{"formula": "Mn3ReGa4Si4", "sg": "I4mm", "xc": "r²SCAN", "remark": "doubtful", "hole effective mass mh* harmonically averaged over directions [m_e]": 0.712}
{"formula": "MgZn3Hg2S5Se", "sg": "Cm", "xc": "LDA", "hole effective mass mh* harmonically averaged over directions [m_e]": 0.223}
{"formula": "Ni2Ge3O8", "sg": "C2/m", "xc": "SOGGA", "remark": "doubtful", "hole effective mass mh* harmonically averaged over directions [m_e]": 1.973}
{"formula": "rock-salt NaBr", "sg": "Fm-3m", "case": "-2% uniaxial strain along [110]", "xc": "LDA+SOC", "hole effective mass mh* harmonically averaged over directions [m_e]": 0.894}
{"formula": "YScN2", "sg": "C2/m, monoclinic", "xc": "r²SCAN", "hole effective mass mh* harmonically averaged over directions [m_e]": 0.382}
{"formula": "HfV2O4", "sg": "Imma", "xc": "r²SCAN", "hole effective mass mh* harmonically averaged over directions [m_e]": 1.357, "largest atomic spin magnetic moment [μB]": 2.143}
{"formula": "In2TeS5", "sg": "P1, triclinic", "xc": "revTPSS", "remark": "doubtful", "hole effective mass mh* harmonically averaged over directions [m_e]": 3.246}
{"formula": "YAlO3", "sg": "P21/m, monoclinic", "xc": "GGA-PBEsol", "remark": "doubtful", "hole effective mass mh* harmonically averaged over directions [m_e]": 1.952}
{"formula": "Hf3ZrO8", "sg": "P2/m, monoclinic", "xc": "GGA-PBEsol", "hole effective mass mh* harmonically averaged over directions [m_e]": 1.943, "VRH shear modulus G [GPa]": 103.2, "aggregate Young's modulus Y (VRH) [GPa]": 268.3, "VRH Poisson's ratio": 0.300, "longitudinal sound speed in the polycrystalline material [km/s]": 6.562}
{"formula": "Al4TeS5", "sg": "P1, triclinic", "xc": "GGA-PBEsol", "remark": "doubtful", "hole effective mass mh* harmonically averaged over directions [m_e]": 0.952}
{"formula": "BeAu2SiS4", "sg": "I-4, tetragonal", "xc": "r²SCAN", "remark": "doubtful", "hole effective mass mh* harmonically averaged over directions [m_e]": 0.942}
{"formula": "CaInAlTe4", "sg": "P4/nbm, tetragonal", "xc": "GGA-PBEsol", "hole effective mass mh* harmonically averaged over directions [m_e]": 0.460, "VRH shear modulus G [GPa]": 15.47, "aggregate Young's modulus Y (VRH) [GPa]": 39.17, "stiffness matrix element C11 [GPa]": 40.87, "stiffness matrix element C12 [GPa]": 22.66}